First-principles data

Q: What does HSE06 give for Mg2Zn2SSe3 (R3m, no. 160) (on the lattice of Cd2Zn2SSe3)?
A: The calculated Eg is 2.55 eV.

Q: What does HSE06 give for Na2InSbIBr5 (P1, no. 1)?
A: The calculated Eg is 2.31 eV.

Task: estimate the PBEsol result for SnSi2Ge4C (Pm).
Answer: calculated Eg 0.00 eV

Q: What does PBEsol give for Na2Ag2Br3I (P4/mmm, no. 123)?
A: The calculated Eg is 0.43 eV.